Simulation summary

When the unimolecular gas-phase decomposition of the rearranged CF₃CH₂ monocation to CF₃CH + H⁺ (parent molecule: 2,2,2-trifluoroethyl radical) is calculated with ωB97M-V//ωB97X-D3(BJ) (remark: not checked against measurements), the D(0 K) is 9.38 eV. We ran ωB97M-V//ωB97X-D3(BJ) on the gas-phase dissociation YCl2(OMe)⁺ → YCl2⁺ + OCH3 (remark: not checked against measurements) and found that its D(0 K) is 1.86 eV. We ran ωB97M-V//ωB97X-D3(BJ) on loss of H⁻ from gaseous CHClBr⁻ to give CClBr (remark: not checked against measurements) and found that its D(0 K) is 4.45 eV. When the splitting of GaH₂(PH₃)⁺ in vacuum into neutral GaH₂ and the PH₃ cation is calculated with ωB97M-V//ωB97X-D3(BJ) (remark: not checked against measurements), the D(0 K) is 4.35 eV. We ran ωB97M-V//ωB97X-D3(BJ) on the reaction W(C₂H₄)(CO)₄⁺(g) → W(CO)₄⁺(g) + C₂H₄(g) (remark: not checked against measurements; far from the other functionals) and found that its D(0 K) is 2.06 eV. When the gas-phase dissociation PtBr4⁺ → PtBr3⁺ + Br is calculated with ωB97M-V//ωB97X-D3(BJ) (remark: not checked against measurements; a ground state's spin is unsure), the D(0 K) is 1.60 eV. We ran ωB97M-V//ωB97X-D3(BJ) on the gas-phase dissociation Hthd⁻ → (CH3)3CC(OH)CHCO + tBu⁻ (parent molecule: 2,2,6,6-tetramethyl-3,5-heptanedione (enol)) (remark: not checked against measurements; more diffuse functions might bind the anion more; the ion is at best metastable; a dipole-bound anion wouldn't show in this basis) and found that its D(0 K) is 3.72 eV. We ran ωB97M-V//ωB97X-D3(BJ) on the gas-phase dissociation CoBr(CO)⁺ → Co(CO) + Br⁺ (remark: not checked against measurements; spin-contaminated) and found that its D(0 K) is 7.12 eV. When the gas-phase dissociation C2H5Br⁻ (in loosely held pieces) → CH3CHBr⁻ + H (parent molecule: bromoethane) is calculated with ωB97M-V//ωB97X-D3(BJ) (remark: not checked against measurements), the D(0 K) is 3.94 eV. When the splitting of WCl₂(OH)⁺ in vacuum into neutral WCl₂ and the OH cation is calculated with ωB97M-V//ωB97X-D3(BJ) (remark: not checked against measurements; a ground state's spin is unsure), the D(0 K) is 10.13 eV. We ran ωB97M-V//ωB97X-D3(BJ) on the gas-phase dissociation Mg(NEtMe)(OH)⁻ → Mg(NEtMe)⁻ + OH (remark: not checked against measurements) and found that its D(0 K) is 3.80 eV. When the gas-phase dissociation Ni(OMe)⁺ → Ni + OCH3⁺ (rearranged) is calculated with ωB97M-V//ωB97X-D3(BJ) (remark: not checked against measurements; the double hybrid and the other functionals disagree), the D(0 K) is 2.09 eV. We ran ωB97M-V//ωB97X-D3(BJ) on the reaction ReO₂F₂⁺(g) → ReOF₂⁺(g) + O(g) (remark: not checked against measurements; a ground state's spin is unsure) and found that its D(0 K) is 5.69 eV. When the gas-phase dissociation Hf(MeCp)2Me⁻ → Hf(MeCp)2⁻ + CH3 is calculated with ωB97M-V//ωB97X-D3(BJ) (remark: not checked against measurements), the D(0 K) is 3.40 eV. When the gas-phase dissociation MoO2Cl2(py)⁻ → MoO2Cl2⁻ + pyridine (py: pyridine) is calculated with ωB97M-V//ωB97X-D3(BJ) (remark: not checked against measurements), the D(0 K) is 0.31 eV. When the gas-phase dissociation AlMe2(iBu)⁺ → AlMe2 + iBu⁺ (rearranged) is calculated with ωB97M-V//ωB97X-D3(BJ) (remark: not checked against measurements), the D(0 K) is 1.61 eV. When loss of Br⁻ from gaseous RhClBr⁻ to give RhCl is calculated with ωB97M-V//ωB97X-D3(BJ) (remark: not checked against measurements), the D(0 K) is 2.69 eV. When the gas-phase dissociation Zn(OH)(iPr-amd)⁻ → Zn(iPr-amd) + OH⁻ (iPr-amd: N,N'-diisopropylacetamidinato) is calculated with ωB97M-V//ωB97X-D3(BJ) (remark: not checked against measurements; the ion is at best metastable; a dipole-bound anion wouldn't show in this basis), the D(0 K) is 2.35 eV. We ran ωB97M-V//ωB97X-D3(BJ) on the gas-phase dissociation GeMe2Br2⁻ → GeMeBr2 + CH3⁻ (remark: not checked against measurements) and found that its D(0 K) is 4.18 eV. When the gas-phase dissociation PbH4⁺ (in loosely held pieces) → PbH3⁺ + H is calculated with ωB97M-V//ωB97X-D3(BJ) (remark: not checked against measurements), the D(0 K) is 1.91 eV. When the gas-phase dissociation ZnEt(tBu)⁻ → Zn(tBu) + C2H5⁻ is calculated with ωB97M-V//ωB97X-D3(BJ) (remark: not checked against measurements; the ion is at best metastable), the D(0 K) is 2.59 eV. When the gas-phase dissociation CrO2I2⁻ → CrO2I⁻ + I is calculated with ωB97M-V//ωB97X-D3(BJ) (remark: not checked against measurements; unsure, as CCSD(T) disagrees; the double hybrid and the other functionals disagree), the D(0 K) is 1.96 eV. When the gas-phase dissociation PtHMe3⁻ → PtHMe2⁻ + CH3 is calculated with ωB97M-V//ωB97X-D3(BJ) (remark: not checked against measurements), the D(0 K) is 1.34 eV. We ran ωB97M-V//ωB97X-D3(BJ) on the gas-phase dissociation SbF2Cl⁺ → SbF2⁺ + Cl (remark: not checked against measurements) and found that its D(0 K) is 0.98 eV. We ran ωB97M-V//ωB97X-D3(BJ) on the gas-phase dissociation AlH(SiMe3)⁺ → Al(SiMe3)⁺ + H (remark: not checked against measurements) and found that its D(0 K) is 2.82 eV. We ran ωB97M-V//ωB97X-D3(BJ) on the gas-phase dissociation RuMeF⁺ → RuMe⁺ + F (remark: not checked against measurements; a ground state's spin is unsure) and found that its D(0 K) is 3.64 eV. We ran ωB97M-V//ωB97X-D3(BJ) on the gas-phase dissociation W(NtBu)2⁻ → W(NtBu)⁻ + NtBu (remark: not checked against measurements) and found that its D(0 K) is 5.94 eV. We ran ωB97M-V//ωB97X-D3(BJ) on the gas-phase dissociation AlF2(NH2)⁻ → AlF(NH2) + F⁻ (remark: not checked against measurements) and found that its D(0 K) is 3.68 eV. When the gas-phase dissociation Si(O)H(OH)⁻ → SiH(OH)⁻ + O is calculated with ωB97M-V//ωB97X-D3(BJ) (remark: not checked against measurements), the D(0 K) is 6.45 eV. We ran ωB97M-V//ωB97X-D3(BJ) on the gas-phase dissociation Ge(vinyl)2⁺ → Ge(vinyl) + C2H3⁺ (remark: not checked against measurements) and found that its D(0 K) is 3.83 eV. We ran ωB97M-V//ωB97X-D3(BJ) on the gas-phase dissociation HfCp(OMe)⁺ → HfCp + OCH3⁺ (rearranged) (remark: not checked against measurements) and found that its D(0 K) is 6.46 eV. When the gas-phase dissociation GaH3(NMe3)⁻ (in loosely held pieces) → GaH2(NMe3)⁻ + H is calculated with ωB97M-V//ωB97X-D3(BJ) (remark: not checked against measurements; the ion is at best metastable; a dipole-bound anion wouldn't show in this basis), the D(0 K) is 2.37 eV.